Relaxed structures from a DFT study of Na on Al's site in Al7BN8 (Cm)

They can include metastable forms and reference structures, such as a clean host or a free molecule. Learned potentials proposed many of the starting structures, and made any amorphous part.

A periodic cell (Al41B6N48Na, charge -2), relaxed in r2SCAN with forces of up to 0.30 eV/Å left:
96
Lattice="9.7657 0 0.0055 4.8829 -9.1373 0.0027 -0.0177 0 -10.5579" pbc="T T T"
Al 4.973 -6.096 -10.534
Al 9.891 -3.05 -10.531
Al 4.861 -3.039 -10.549
N 8.02 -3.012 -10.539
Al 5.023 -0.011 -10.54
Al 2.469 -4.607 -9.652
Al 7.38 -4.536 -9.688
Al 2.512 -1.487 -9.671
N 5.157 -7.644 -9.625
Na 7.362 -7.637 -9.607
N 10.396 -7.591 -9.624
Al 12.339 -7.583 -9.643
N 10.364 -4.597 -9.628
N 5.489 -4.543 -9.641
N 5.523 -1.566 -9.62
Al 7.379 -1.55 -9.645
N 10.385 -1.501 -9.639
Al 4.959 -4.593 -7.867
Al 9.829 -4.568 -7.859
Al 4.952 -1.522 -7.863
Al 9.864 -1.52 -7.86
Al 9.827 -7.652 -7.837
Al 4.923 -7.604 -7.849
N 3.037 -4.707 -7.807
N 7.915 -4.459 -7.807
N 7.94 -1.643 -7.802
N 3.049 -1.427 -7.805
N 12.762 -7.482 -7.738
N 7.998 -7.782 -7.509
N 5.707 -9.128 -6.994
N 5.542 -6.095 -6.986
Al 7.392 -6.127 -6.956
N 10.582 -6.09 -7.003
B 12.205 -6.117 -6.988
Al 2.503 -3.055 -7.001
N 5.709 -3.056 -7.016
B 7.341 -3.058 -7.007
N 10.425 -3.05 -6.998
N 5.558 -0.036 -6.975
Al 7.384 -0.011 -6.967
B 7.371 -9.076 -6.942
N 12.749 -6.099 -5.382
N 7.862 -3.041 -5.42
Al 4.882 -6.094 -5.274
Al 9.88 -6.096 -5.255
N 3.132 -3.061 -5.271
Al 9.76 -3.053 -5.285
Al 5.005 -3.046 -5.264
Al 0.138 -0.002 -5.251
N 2.977 -0.038 -5.31
Al 4.868 -0.009 -5.27
N 8.009 -6.067 -5.215
N 8.025 -0.005 -5.241
Al 12.264 -7.65 -4.357
N 5.501 -7.588 -4.352
N 10.383 -7.643 -4.361
N 5.486 -4.587 -4.36
Al 7.365 -4.575 -4.377
Al 2.499 -4.547 -4.374
N 10.388 -4.545 -4.365
Al 2.485 -1.586 -4.357
N 10.369 -1.564 -4.356
N 5.501 -1.509 -4.35
Al 7.38 -1.496 -4.364
Al 7.387 -7.582 -4.346
Al 4.974 -7.618 -2.567
Al 9.834 -7.609 -2.577
Al 4.958 -4.553 -2.575
N 7.925 -4.617 -2.586
Al 9.828 -4.576 -2.587
N 3.026 -1.696 -2.552
Al 4.939 -1.531 -2.567
Al 9.846 -1.516 -2.573
N 12.821 -7.735 -2.525
N 7.93 -7.494 -2.529
N 3.045 -4.451 -2.54
N 7.933 -1.397 -2.533
N 5.731 0.001 -1.76
N 5.703 -6.074 -1.738
N 10.434 -6.092 -1.743
Al 12.264 -6.09 -1.714
B 7.364 -6.036 -1.689
B 2.464 -3.054 -1.725
N 10.592 -3.053 -1.736
N 5.546 -3.038 -1.709
Al 7.392 -3.03 -1.703
N 0.67 -0.004 -1.724
Al 2.523 -0.015 -1.7
B 7.337 -0.011 -1.723
N 7.929 -5.891 -0.279
N 7.846 -0.028 -0.156
N 2.983 -3.087 -0.126
N 3.261 -0.196 -0.101
Al 9.754 -6.102 -0.013
N 12.87 -6.06 -0.002
Al 9.752 -0.004 0

A periodic cell (Al41B6N48Na, atomic moments summing to 1.4 μB), relaxed in r2SCAN with forces of up to 0.23 eV/Å left:
96
Lattice="9.7657 0 0.0055 4.8829 -9.1373 0.0027 -0.0177 0 -10.5579" pbc="T T T"
Al 4.859 -9.127 -10.553
Al 4.949 -6.103 -10.535
N 8.019 -3.035 -10.543
Al 9.896 -3.043 -10.536
Al 5.044 -0.022 -10.548
Al 2.474 -4.596 -9.65
Al 2.49 -1.481 -9.658
N 5.232 -7.631 -9.62
Na 7.431 -7.581 -9.567
N 10.366 -7.591 -9.625
Al 12.33 -7.585 -9.644
N 5.477 -4.551 -9.642
N 10.363 -4.593 -9.633
Al 7.34 -4.491 -9.646
N 5.517 -1.571 -9.623
Al 7.38 -1.551 -9.645
N 10.374 -1.497 -9.638
Al 4.909 -7.611 -7.855
Al 4.939 -4.593 -7.864
Al 9.833 -4.568 -7.861
Al 4.952 -1.528 -7.862
Al 9.851 -1.536 -7.861
Al 9.937 -7.648 -7.826
N 12.752 -7.49 -7.75
N 3.029 -4.707 -7.806
N 7.916 -4.475 -7.816
N 7.93 -1.658 -7.8
N 3.036 -1.413 -7.796
N 8.01 -7.814 -7.44
N 5.53 -6.1 -6.991
N 10.58 -6.086 -6.999
B 12.208 -6.11 -6.983
Al 2.494 -3.061 -6.993
N 5.705 -3.06 -7.016
N 10.42 -3.056 -6.999
B 7.325 -3.035 -6.993
N 0.823 -0.006 -7.002
N 5.56 -0.042 -6.973
Al 7.391 -0.023 -6.964
Al 7.352 -6.056 -6.93
B 2.45 -0.038 -6.933
N 12.741 -6.097 -5.386
N 7.86 -3.047 -5.416
N 2.982 -0.03 -5.354
Al 4.87 -6.1 -5.271
N 3.133 -3.057 -5.269
Al 5.006 -3.051 -5.26
Al 9.761 -3.05 -5.285
Al 4.888 -0.018 -5.264
N 8.018 -6.085 -5.23
Al 9.897 -6.095 -5.246
Al 0.127 -0.006 -5.25
N 8.022 -0.01 -5.242
Al 12.263 -7.654 -4.358
N 5.5 -7.593 -4.358
Al 7.375 -7.588 -4.354
N 10.381 -7.648 -4.363
N 5.492 -4.597 -4.361
Al 7.365 -4.582 -4.38
Al 2.496 -4.542 -4.372
N 10.382 -4.542 -4.365
Al 2.483 -1.591 -4.355
N 10.373 -1.56 -4.357
N 5.5 -1.513 -4.351
Al 7.378 -1.498 -4.359
Al 4.966 -7.628 -2.575
Al 9.84 -7.614 -2.584
N 7.929 -4.651 -2.564
Al 4.955 -4.552 -2.578
Al 9.85 -4.572 -2.59
Al 4.946 -1.534 -2.572
Al 9.847 -1.511 -2.573
N 12.819 -7.74 -2.525
N 7.926 -7.485 -2.535
N 3.045 -4.442 -2.537
N 3.033 -1.673 -2.543
N 7.933 -1.4 -2.528
B 7.337 -6.053 -1.772
N 10.44 -6.094 -1.752
N 5.729 0 -1.759
N 5.705 -6.083 -1.739
Al 12.272 -6.09 -1.728
B 2.458 -3.049 -1.727
N 5.545 -3.043 -1.709
Al 7.384 -3.026 -1.707
N 10.592 -3.049 -1.736
N 0.667 -0.001 -1.717
Al 2.508 -0.005 -1.709
B 7.339 -0.009 -1.73
N 7.954 -5.852 -0.341
N 2.977 -3.064 -0.123
N 3.251 -0.158 -0.085
N 7.844 -0.022 -0.144
Al 9.84 -6.092 -0.024
N 12.854 -6.063 -0.001
Al 4.872 -3.041 0.003

A periodic cell (Al41B6N48Na, charge +2), relaxed in r2SCAN with forces of up to 0.51 eV/Å left:
96
Lattice="9.7657 0 0.0055 4.8829 -9.1373 0.0027 -0.0177 0 -10.5579" pbc="T T T"
N 8.018 -3.105 -10.536
Al 9.901 -3.067 -10.537
Al 5.064 -0.04 -10.55
Al 10.088 -6.173 -10.447
Na 7.073 -7.685 -9.857
N 10.653 -7.7 -9.672
Al 12.557 -7.644 -9.677
Al 7.355 -1.567 -9.658
Al 2.499 -1.484 -9.694
N 4.949 -7.674 -9.641
Al 2.51 -4.579 -9.63
N 5.531 -4.599 -9.646
N 10.405 -4.566 -9.579
N 5.492 -1.608 -9.612
N 10.377 -1.512 -9.644
N 8.404 -6.066 -9.459
Al 7.363 -4.396 -9.444
N 8.423 -6.702 -8.343
Al 10.172 -7.543 -7.942
Al 4.947 -4.569 -7.858
Al 4.936 -1.493 -7.855
Al 9.804 -1.54 -7.885
Al 4.884 -7.61 -7.827
N 3.062 -4.697 -7.8
Al 9.832 -4.494 -7.81
N 7.903 -1.568 -7.801
N 2.989 -1.398 -7.757
N 12.749 -7.457 -7.692
N 7.904 -4.197 -7.67
N 10.365 -9.092 -7.006
N 5.573 -6.106 -7.019
B 12.243 -6.078 -6.954
N 10.621 -6.012 -6.981
Al 7.37 -5.833 -6.971
Al 2.489 -3.102 -6.973
N 5.672 -3.014 -7.002
N 10.425 -3.001 -6.964
N 0.846 -0.033 -7
Al 12.229 -9.122 -6.95
B 7.326 -2.948 -6.949
B 2.292 -0.435 -6.791
N 12.739 -6.088 -5.376
N 7.843 -3.001 -5.364
N 2.937 -0.078 -5.443
Al 4.863 -6.098 -5.286
N 8.003 -6.106 -5.301
Al 9.883 -6.096 -5.258
N 3.11 -3.073 -5.256
Al 4.98 -3.047 -5.256
Al 9.739 -3.035 -5.256
Al 4.86 -0.013 -5.288
Al 0.065 -0.022 -5.232
N 7.975 -0.009 -5.234
Al 7.332 -7.622 -4.473
N 5.474 -7.604 -4.382
N 10.335 -7.646 -4.362
Al 12.228 -7.648 -4.36
Al 2.461 -4.551 -4.368
N 5.491 -4.605 -4.373
Al 7.362 -4.575 -4.421
N 5.457 -1.501 -4.362
N 10.338 -4.552 -4.344
Al 2.465 -1.625 -4.33
N 10.366 -1.55 -4.346
Al 7.335 -1.491 -4.336
Al 4.916 -7.687 -2.603
Al 9.818 -7.632 -2.578
N 7.864 -7.475 -2.6
N 7.867 -4.784 -2.559
Al 4.911 -4.551 -2.607
Al 9.815 -4.615 -2.567
Al 4.928 -1.557 -2.576
Al 9.82 -1.548 -2.576
N 12.786 -7.752 -2.532
N 3.009 -4.466 -2.541
N 3.018 -1.707 -2.544
N 7.907 -1.46 -2.53
B 7.195 -6.135 -2.23
N 5.74 -6.128 -1.783
N 5.701 -0.029 -1.778
N 10.366 -6.121 -1.687
Al 12.233 -6.11 -1.739
B 2.444 -3.079 -1.729
N 5.526 -3.078 -1.72
Al 7.356 -3.088 -1.695
N 10.566 -3.083 -1.737
Al 2.504 -0.065 -1.712
B 7.311 -0.069 -1.73
N 0.664 -0.028 -1.732
N 7.847 -0.12 -0.216
N 2.982 -3.077 -0.123
N 3.274 -0.152 -0.093
Al 4.927 -6.087 -0.01
N 12.841 -6.029 -0.031
Al 4.876 -3.064 -0.003
Al 9.703 -0.082 -0.044

A periodic cell (Al41B6N48Na, charge +2, atomic moments summing to 1.3 μB), relaxed in r2SCAN:
96
Lattice="9.7657 0 0.0055 4.8829 -9.1373 0.0027 -0.0177 0 -10.5579" pbc="T T T"
Al 5.025 -6.122 -10.554
N 8.011 -3.122 -10.551
Al 5.157 -0.018 -10.554
Al 9.888 -3.089 -10.54
Al 9.899 -6.157 -10.439
N 10.623 -7.656 -9.685
Al 12.517 -7.615 -9.683
N 5.517 -4.576 -9.653
Al 2.47 -1.605 -9.683
Al 7.367 -1.592 -9.663
N 10.379 -1.518 -9.651
N 5.088 -7.693 -9.623
N 8.177 -6.187 -9.614
Al 2.516 -4.623 -9.64
N 10.422 -4.58 -9.6
N 5.488 -1.594 -9.628
Al 7.361 -4.475 -9.487
Na 7.143 -8.269 -9.032
N 8.392 -6.705 -8.332
Al 10.103 -7.48 -7.95
Al 4.96 -4.551 -7.87
Al 4.947 -1.476 -7.861
Al 9.79 -1.541 -7.886
Al 4.862 -7.57 -7.82
N 3.075 -4.679 -7.805
Al 9.82 -4.524 -7.841
N 7.896 -1.551 -7.814
N 2.981 -1.377 -7.772
N 12.759 -7.443 -7.72
N 7.893 -4.185 -7.705
N 10.348 -9.058 -7.028
Al 12.212 -9.094 -6.973
N 5.572 -6.084 -7.016
N 10.66 -5.997 -6.97
Al 7.386 -5.838 -7.012
Al 2.48 -3.11 -6.969
N 5.668 -2.994 -7.009
B 7.327 -2.951 -6.979
N 10.416 -3.01 -6.983
N 0.852 -0.031 -7.002
B 12.235 -6.057 -6.948
B 2.286 -0.448 -6.761
N 12.753 -6.076 -5.374
N 7.846 -2.993 -5.376
N 2.94 -0.076 -5.442
Al 9.75 -9.136 -5.298
N 12.851 -9.131 -5.251
Al 4.872 -6.079 -5.291
N 8.008 -6.098 -5.318
Al 9.889 -6.08 -5.268
N 3.108 -3.057 -5.252
Al 4.983 -3.035 -5.262
Al 9.741 -3.032 -5.27
Al 0.061 -0.008 -5.237
Al 7.334 -7.604 -4.488
N 5.477 -7.594 -4.389
N 10.334 -7.634 -4.37
Al 12.228 -7.633 -4.369
N 5.492 -4.587 -4.375
Al 7.364 -4.57 -4.439
Al 2.465 -4.545 -4.366
N 5.457 -1.486 -4.369
Al 7.338 -1.481 -4.354
N 10.366 -1.541 -4.352
N 10.345 -4.54 -4.349
Al 2.464 -1.612 -4.322
Al 4.908 -7.658 -2.612
Al 9.831 -7.61 -2.586
N 7.873 -7.459 -2.604
N 7.878 -4.777 -2.572
Al 9.825 -4.61 -2.575
Al 4.914 -4.546 -2.606
Al 4.941 -1.543 -2.585
Al 9.817 -1.537 -2.58
N 12.78 -7.738 -2.539
N 3.005 -4.448 -2.536
N 3.023 -1.661 -2.516
N 7.908 -1.444 -2.538
B 7.2 -6.117 -2.238
N 5.754 -6.112 -1.808
N 5.704 -0.016 -1.786
Al 7.349 -9.125 -1.746
N 10.36 -6.109 -1.671
Al 12.227 -6.1 -1.709
B 2.441 -3.079 -1.733
N 5.531 -3.064 -1.732
Al 7.36 -3.086 -1.712
N 10.569 -3.069 -1.74
B 7.325 -0.055 -1.738
N 0.647 -0.007 -1.744
N 7.845 -0.103 -0.205
N 3.002 -3.085 -0.145
N 3.278 -0.195 -0.104
N 12.934 -6.045 -0.038
Al 4.897 -3.075 -0.012
Al 9.72 -0.062 -0.044

A periodic cell (Al41B6N48Na, charge +4), relaxed in r2SCAN with forces of up to 0.37 eV/Å left:
96
Lattice="9.7657 0 0.0055 4.8829 -9.1373 0.0027 -0.0177 0 -10.5579" pbc="T T T"
Al 9.726 -6.166 -10.484
N 12.997 -6.133 -10.538
Al 9.902 -3.111 -10.532
N 3.19 -0.045 -10.534
N 6.682 -6.803 -9.997
Al 12.369 -7.709 -9.866
Al 7.34 -1.59 -9.655
Al 2.478 -1.46 -9.681
N 10.491 -7.603 -9.614
N 10.354 -4.652 -9.609
Al 2.478 -4.64 -9.632
N 5.442 -4.474 -9.614
Al 7.314 -4.42 -9.594
N 5.485 -1.538 -9.609
N 10.356 -1.501 -9.615
N 6.624 -7.161 -8.785
Na 8.498 -8.293 -8.443
N 12.915 -7.926 -8.074
Al 9.797 -4.539 -7.854
Al 9.788 -1.588 -7.862
Al 10.968 -7.509 -7.841
Al 4.893 -4.532 -7.838
N 7.893 -4.424 -7.808
N 7.901 -1.787 -7.81
Al 4.993 -1.503 -7.835
Al 4.99 -7.656 -7.723
N 3.003 -4.649 -7.729
N 3.011 -1.365 -7.723
N 10.469 -9.073 -7.011
Al 7.204 -5.907 -7.007
B 7.323 -3.055 -6.983
N 10.407 -3.051 -6.982
N 5.681 -3.038 -6.998
Al 7.459 -0.225 -6.971
N 0.84 -0.093 -6.953
N 5.401 -6.057 -6.941
N 10.691 -5.949 -6.926
Al 2.466 -3.017 -6.936
B 12.139 -5.589 -6.689
B 2.282 -0.456 -6.709
N 7.967 -6.14 -5.37
N 12.709 -6.004 -5.352
N 7.844 -3.054 -5.414
N 2.95 -0.056 -5.416
Al 9.767 -9.126 -5.292
Al 9.735 -3.054 -5.262
N 7.991 -0.007 -5.253
Al 4.832 -6.054 -5.209
Al 9.835 -6.092 -5.235
N 3.1 -3.047 -5.223
Al 4.981 -3.035 -5.245
Al 0.074 -0.018 -5.191
N 5.455 -7.588 -4.378
Al 7.325 -7.601 -4.398
N 10.333 -7.628 -4.366
Al 12.209 -7.643 -4.374
N 5.492 -4.567 -4.364
Al 7.362 -4.603 -4.396
N 10.378 -1.563 -4.358
N 5.462 -1.484 -4.369
Al 7.338 -1.514 -4.363
N 10.319 -4.554 -4.324
Al 2.429 -4.483 -4.274
Al 2.482 -1.593 -4.281
Al 4.913 -7.623 -2.607
Al 9.814 -7.604 -2.577
N 7.886 -7.463 -2.561
Al 4.918 -4.501 -2.617
Al 4.927 -1.525 -2.578
Al 9.833 -1.546 -2.612
N 7.914 -1.423 -2.561
N 12.773 -7.742 -2.547
N 7.889 -4.73 -2.547
Al 9.803 -4.598 -2.542
N 3.007 -4.436 -2.48
N 3.014 -1.657 -2.485
N 5.691 -6.063 -1.856
B 7.27 -6.088 -1.931
N 5.55 -9.124 -1.753
N 5.71 -0.001 -1.768
B 7.314 -0.047 -1.813
Al 12.242 -6.099 -1.708
Al 7.36 -3.057 -1.724
B 2.43 -3.039 -1.695
N 5.521 -3.033 -1.703
N 10.568 -3.05 -1.723
Al 7.406 -9.106 -1.635
N 10.382 -6.108 -1.649
Al 9.665 -0.319 -0.2
N 7.864 -0.103 -0.248
N 7.719 -6.116 -0.055
Al 5.066 -5.89 -0.146
N 2.934 -3.076 -0.078
N 8.04 -3.061 -0.002
Al 4.826 -2.985 -0.002
Al 5.025 -0.016 -0.013

A periodic cell (Al41B6N48Na, charge -1, atomic moments summing to 0.7 μB), relaxed in r2SCAN with forces of up to 0.25 eV/Å left:
96
Lattice="9.7657 0 0.0055 4.8829 -9.1373 0.0027 -0.0177 0 -10.5579" pbc="T T T"
Al 4.869 -3.047 -10.552
Al 4.966 -6.098 -10.537
N 8.018 -3.023 -10.539
Al 9.89 -3.046 -10.533
Al 5.07 -0.01 -10.542
Al 7.369 -4.529 -9.674
N 5.183 -7.642 -9.626
Na 7.383 -7.633 -9.603
N 10.384 -7.587 -9.623
Al 12.335 -7.577 -9.639
Al 2.472 -4.599 -9.645
N 10.365 -4.592 -9.63
N 5.488 -4.55 -9.641
N 5.513 -1.569 -9.622
Al 7.377 -1.556 -9.642
Al 2.49 -1.5 -9.637
N 10.376 -1.494 -9.637
Al 4.953 -4.595 -7.865
Al 9.83 -4.566 -7.857
Al 4.954 -1.526 -7.857
Al 9.854 -1.521 -7.854
Al 4.918 -7.607 -7.849
Al 9.851 -7.65 -7.829
N 3.034 -4.703 -7.804
N 7.915 -4.465 -7.81
N 7.933 -1.648 -7.803
N 3.047 -1.421 -7.798
N 12.759 -7.482 -7.743
N 8 -7.791 -7.501
N 5.708 -9.13 -6.994
N 5.539 -6.099 -6.988
Al 7.381 -6.11 -6.954
N 10.581 -6.088 -7.003
B 12.206 -6.114 -6.986
Al 2.5 -3.056 -6.991
N 5.709 -3.06 -7.018
B 7.336 -3.056 -7.003
N 10.423 -3.049 -6.998
N 5.557 -0.036 -6.976
Al 7.385 -0.013 -6.967
B 7.36 -9.098 -6.927
N 12.746 -6.098 -5.383
N 7.862 -3.045 -5.42
Al 4.878 -6.097 -5.274
Al 9.887 -6.094 -5.254
N 3.134 -3.056 -5.265
Al 9.76 -3.051 -5.284
Al 5.007 -3.049 -5.265
N 2.978 -0.036 -5.322
Al 4.874 -0.012 -5.269
N 8.013 -6.075 -5.222
Al 0.134 -0.003 -5.249
N 8.024 -0.006 -5.243
Al 12.263 -7.65 -4.359
N 5.5 -7.59 -4.351
Al 7.383 -7.583 -4.352
N 10.383 -7.645 -4.364
N 5.489 -4.591 -4.361
Al 7.366 -4.579 -4.381
Al 2.499 -4.545 -4.373
N 10.388 -4.542 -4.365
Al 2.485 -1.584 -4.355
N 10.372 -1.561 -4.352
N 5.503 -1.511 -4.355
Al 7.381 -1.497 -4.367
Al 4.965 -7.618 -2.569
Al 9.838 -7.606 -2.585
Al 4.959 -4.554 -2.579
N 7.927 -4.637 -2.577
Al 9.837 -4.575 -2.589
Al 4.952 -1.538 -2.578
Al 9.842 -1.516 -2.573
N 12.816 -7.737 -2.524
N 7.93 -7.49 -2.53
N 3.045 -4.442 -2.536
N 3.035 -1.685 -2.537
N 7.93 -1.398 -2.531
N 5.725 -0.001 -1.765
N 5.707 -6.078 -1.739
N 10.437 -6.091 -1.745
Al 12.267 -6.088 -1.718
B 7.355 -6.041 -1.72
B 2.462 -3.051 -1.724
N 5.548 -3.042 -1.711
Al 7.391 -3.032 -1.705
N 10.594 -3.049 -1.734
N 0.664 -0.002 -1.717
Al 2.504 -0.003 -1.728
B 7.335 -0.011 -1.728
N 7.939 -5.892 -0.297
N 7.832 -0.027 -0.151
N 2.987 -3.063 -0.127
N 3.27 -0.206 -0.107
Al 9.783 -6.093 -0.018
N 12.866 -6.053 0
Al 9.736 0 0.002

A periodic cell (Al41B6N48Na, charge +1, atomic moments summing to 0.7 μB), relaxed in r2SCAN with forces of up to 0.52 eV/Å left:
96
Lattice="9.7657 0 0.0055 4.8829 -9.1373 0.0027 -0.0177 0 -10.5579" pbc="T T T"
Al 5.006 -6.118 -10.553
N 8.013 -3.117 -10.545
Al 9.9 -3.087 -10.535
Al 5.044 -0.012 -10.546
Al 9.917 -6.171 -10.431
N 10.645 -7.669 -9.683
Al 12.541 -7.625 -9.688
N 5.52 -4.575 -9.653
Al 7.356 -1.575 -9.671
Al 2.512 -1.539 -9.745
N 10.39 -1.52 -9.657
N 5.023 -7.687 -9.619
N 8.205 -6.165 -9.598
Al 2.516 -4.61 -9.65
N 10.426 -4.583 -9.6
N 5.487 -1.592 -9.626
Al 7.366 -4.471 -9.484
Na 7.11 -8.179 -9.087
N 8.41 -6.693 -8.331
Al 10.11 -7.483 -7.957
Al 4.961 -4.55 -7.871
Al 4.935 -1.472 -7.866
Al 9.801 -1.547 -7.9
Al 4.854 -7.576 -7.818
N 3.078 -4.685 -7.807
Al 9.813 -4.54 -7.846
N 7.9 -1.548 -7.814
N 2.983 -1.391 -7.765
N 12.755 -7.441 -7.696
N 7.889 -4.183 -7.701
N 10.353 -9.06 -7.023
Al 12.216 -9.098 -6.969
N 5.576 -6.087 -7.018
N 10.665 -6.002 -6.966
Al 7.393 -5.841 -7.018
Al 2.477 -3.109 -6.985
N 5.67 -2.988 -7.007
N 10.412 -3.02 -6.988
B 7.323 -2.942 -6.974
N 0.848 -0.032 -7.004
B 12.242 -6.064 -6.945
B 2.29 -0.446 -6.774
N 12.761 -6.08 -5.365
N 7.845 -2.993 -5.377
N 2.94 -0.076 -5.439
Al 9.748 -9.134 -5.296
Al 4.879 -6.082 -5.29
N 8.009 -6.096 -5.321
Al 9.891 -6.087 -5.268
N 3.106 -3.063 -5.262
Al 4.979 -3.033 -5.262
Al 9.741 -3.036 -5.276
Al 0.064 -0.017 -5.237
N 7.971 0 -5.247
Al 7.338 -7.608 -4.482
N 5.477 -7.599 -4.391
N 10.34 -7.636 -4.362
Al 12.233 -7.637 -4.363
N 5.494 -4.587 -4.377
Al 7.366 -4.57 -4.437
Al 2.465 -4.547 -4.37
N 5.457 -1.486 -4.367
N 10.363 -1.549 -4.355
N 10.343 -4.544 -4.347
Al 2.464 -1.617 -4.325
Al 7.337 -1.485 -4.345
Al 4.916 -7.671 -2.608
Al 9.825 -7.618 -2.575
N 7.874 -7.464 -2.617
N 7.876 -4.775 -2.573
Al 9.823 -4.612 -2.569
Al 4.913 -4.548 -2.606
Al 4.926 -1.542 -2.576
Al 9.824 -1.54 -2.578
N 12.783 -7.741 -2.538
N 3.009 -4.46 -2.546
N 3.015 -1.681 -2.54
N 7.909 -1.453 -2.538
B 7.202 -6.128 -2.237
N 5.75 -6.116 -1.807
N 5.705 -0.019 -1.774
N 10.362 -6.112 -1.671
Al 12.23 -6.104 -1.71
B 2.449 -3.076 -1.733
N 5.53 -3.066 -1.73
Al 7.361 -3.085 -1.706
N 10.569 -3.076 -1.741
B 7.318 -0.06 -1.725
N 0.659 -0.016 -1.748
Al 2.497 -0.008 -1.686
N 2.996 -3.095 -0.151
N 7.864 -0.111 -0.215
N 3.25 -0.132 -0.075
N 12.922 -6.039 -0.04
Al 4.885 -3.067 -0.009
Al 9.732 -0.064 -0.045

A periodic cell (Al41B6N48Na, charge +3, atomic moments summing to 0.7 μB), relaxed in r2SCAN with forces of up to 0.20 eV/Å left:
96
Lattice="9.7657 0 0.0055 4.8829 -9.1373 0.0027 -0.0177 0 -10.5579" pbc="T T T"
N 8.007 -3.113 -10.551
Al 9.882 -3.074 -10.55
Al 9.999 -6.161 -10.474
N 10.613 -7.671 -9.692
Al 12.509 -7.628 -9.701
N 5.515 -4.583 -9.653
Al 2.467 -1.621 -9.682
Al 7.368 -1.575 -9.667
N 5.153 -7.686 -9.629
Al 2.514 -4.625 -9.645
N 10.399 -4.579 -9.604
N 5.483 -1.595 -9.632
N 10.382 -1.519 -9.648
N 8.296 -6.13 -9.509
Al 7.339 -4.413 -9.464
Na 7.163 -8.333 -8.944
N 8.399 -6.692 -8.361
Al 10.189 -7.514 -7.943
Al 4.944 -4.559 -7.87
Al 4.945 -1.488 -7.861
Al 9.786 -1.535 -7.888
Al 4.855 -7.573 -7.838
N 3.054 -4.685 -7.806
Al 9.835 -4.478 -7.829
N 7.891 -1.562 -7.812
N 2.982 -1.378 -7.769
N 12.737 -7.454 -7.737
N 7.906 -4.194 -7.695
N 10.35 -9.076 -7.023
Al 12.217 -9.115 -6.964
N 5.559 -6.091 -7.019
N 10.616 -5.99 -6.989
B 12.233 -6.049 -6.967
Al 7.355 -5.809 -6.976
Al 2.484 -3.1 -6.963
N 5.669 -3.006 -7.013
N 10.423 -2.989 -6.974
B 7.325 -2.949 -6.965
N 0.848 -0.026 -7.004
B 2.277 -0.454 -6.747
N 12.733 -6.077 -5.399
N 7.839 -2.991 -5.379
N 2.933 -0.076 -5.436
N 12.856 -9.131 -5.251
Al 4.86 -6.082 -5.288
N 7.998 -6.098 -5.313
Al 9.875 -6.081 -5.266
Al 4.982 -3.037 -5.262
Al 9.736 -3.026 -5.264
Al 4.86 -0.005 -5.297
N 3.109 -3.059 -5.25
Al 0.062 -0.007 -5.232
Al 7.326 -7.606 -4.48
N 5.469 -7.591 -4.389
N 10.329 -7.636 -4.382
Al 12.221 -7.636 -4.377
N 5.489 -4.59 -4.379
Al 7.36 -4.566 -4.429
Al 2.459 -4.545 -4.37
N 10.341 -4.541 -4.359
N 5.455 -1.49 -4.37
Al 7.334 -1.476 -4.352
Al 2.46 -1.617 -4.317
N 10.361 -1.54 -4.348
Al 4.907 -7.664 -2.614
Al 9.831 -7.612 -2.599
N 7.874 -7.457 -2.6
N 7.877 -4.776 -2.569
Al 9.824 -4.606 -2.586
Al 4.914 -4.545 -2.612
Al 4.941 -1.545 -2.588
Al 9.812 -1.535 -2.579
N 12.778 -7.747 -2.545
N 3.008 -4.445 -2.541
N 3.024 -1.663 -2.511
N 7.901 -1.437 -2.534
B 7.195 -6.114 -2.238
Al 7.341 -9.125 -1.754
N 5.748 -6.112 -1.807
B 7.329 -0.051 -1.755
N 5.704 -0.014 -1.791
N 10.371 -6.109 -1.693
Al 12.241 -6.102 -1.736
B 2.435 -3.083 -1.741
N 5.528 -3.066 -1.735
Al 7.355 -3.082 -1.715
N 10.568 -3.072 -1.743
N 0.644 -0.01 -1.744
N 7.859 -0.096 -0.197
N 2.997 -3.097 -0.143
N 3.27 -0.2 -0.103
Al 5.029 -6.127 -0.002
N 12.916 -6.053 -0.044
Al 4.895 -3.076 -0.02
Al 9.734 -0.051 -0.039
Al 5.169 -0.03 -0.01
